DFT results

When ordered ZnS0.5Te0.5 (P3m1, No. 156) (+1% uniaxial strain along [11-20]) is calculated with MACE-MPA-0 (machine-learned potential), the strain-induced change in total energy is 0.396 meV/atom and the uniaxial stress (tension positive) is 0.507 GPa. When Li2CaSnTe2Se2 (Fmm2) is calculated with PBEsol (remark: without LO-TO splitting), the ω_max(Γ) is 276 1/cm. When PSeBr (R3m, No. 160) is calculated with rev-vdW-DF2, the electron effective mass is 0.41 m0. We ran HSE06 on BaIr (P63/mmc) and found that its calculated band gap is 0.0 eV. We ran HSE06 on TaAu (Cmme) (at 20 GPa) (remark: without LO-TO splitting) and found that its ω_max(Γ) is 218 1/cm. When Mg2ZrRh4In (P4/mmm) is calculated with WC (remark: doubtful: it includes the strain energy of another functional's geometry), the E_form is -0.7 eV atom⁻¹. When HfMo2C3 (P-3m1, No. 164) is calculated with vdW-DF2, the near-Fermi-level density of states (DOS, window half-width ≈ 0.2 eV) is 0.546 states/eV per atom. When NaMg4SbBi2 (P4/mmm) is calculated with PBEsol (remark: doubtful: the cell is unstable against strain in DFT), the elastic constant C11 is 60.02 GPa, the elastic constant C12 is 10.01 GPa, the elastic constant C13 is 12.14 GPa, the elastic constant C33 is 49.96 GPa and the elastic constant C44 is -14.52 GPa.